NbRhSb in Pnma / DFT (r2SCAN) / K_0: 180 GPa
NiCrO4·H2O in C2/c / r2SCAN+U / K_0: 47 GPa
forsterite (magnesium orthosilicate) / DFT (r2SCAN) / K_0: 132 GPa; vs experiment: bulk modulus 129 GPa (olivine, 298 K)
La3YSe6 in R-3 / r2SCAN+rVV10 / K_0: 54 GPa